DFT results

| formula | theory | remark | per-path rate constant for interlayer hopping down the step at 25 °C [s⁻¹] | per-path rate constant for interlayer hopping down the step at 100 °C [s⁻¹] | per-path rate constant for interlayer hopping down the step at 250 °C [s⁻¹] | per-path rate constant for interlayer hopping down the step at 400 °C [s⁻¹] |
|---|---|---|---|---|---|---|
| single Ir adatom at a B step (with a triangular microfacet) of fcc Co(111) | transition-state theory on RPBE | the same calculation in r2SCAN+rVV10 missed its lab check on barriers; the adatom is metastable, as it's lower once it enters or rearranges the surface | 2.5e-05 | 0.061 | 440 | 60000 |